{"formula": "InO3V", "sg": "Cc, No. 9", "xc": "r2SCAN+U", "formation energy per atom [eV atom⁻¹]": -2.18}
{"formula": "Au3CaFe4O12", "sg": "Im-3, No. 204", "xc": "r2SCAN+U", "formation energy per atom [eV atom⁻¹]": -1.30}